Calculated properties

Q: What does r²SCAN+rVV10 give for Na2Te2 (P63/mmc, #194)?
A: The calculated density is 4.00 g/cm³, the formation energy ΔEcp relative to the most competing phases is 18 meV/atom and the cohesive energy per atom is 2.65 eV atom⁻¹.

Experimentally, CrO2 (P42/mnm) has a cohesive energy of 5.16 eV per atom. Experimentally, CrO2 (rutile, P42/mnm) has a density of 4.89 g/cm³ (X-ray density).
Q: What does r2SCAN give for CrO2 (R-3m, #166)?
A: The calculated density is 4.25 g/cm³, the cohesive energy per atom is 5.02 eV atom⁻¹ and the DOS(EF) is 0.565 per eV per atom.

Task: estimate the PBE result for LaRuSi (P4/nmm).
Answer: calculated density 6.85 g/cm³, formation energy ΔEcp relative to the most competing phases -42 meV/atom, cohesive energy per atom 5.97 eV atom⁻¹ and DOS(EF) 0.76 per eV per atom

Q: What does r2SCAN give for EuIr2P2 (P3221, #154)?
A: The calculated density is 10.90 g/cm³ and the cohesive energy per atom is 5.73 eV atom⁻¹.

Task: estimate the r²SCAN+U result for Dy2NiO4 (Cmce, #64).
Answer: calculated density 8.81 g/cm³ and formation energy ΔEcp relative to the most competing phases 127 meV/atom

Q: What does r²SCAN+rVV10 give for SrCdSb2 (C2/m)?
A: The calculated density is 6.25 g/cm³, the formation energy ΔEcp relative to the most competing phases is 2 meV/atom, the cohesive energy per atom is 2.92 eV atom⁻¹ and the DOS(EF) is 0.05 per eV per atom.

Q: What does r²SCAN+rVV10 give for KAuBr2 (P21/c, #14)?
A: The calculated density is 5.38 g/cm³ and the cohesive energy per atom is 2.95 eV atom⁻¹.

Task: estimate the r2SCAN result for Na2PtHgBi2 (Pmc21) (no spin).
Answer: calculated density 9.11 g/cm³, cohesive energy per atom 2.46 eV atom⁻¹ and DOS(EF) 0.38 per eV per atom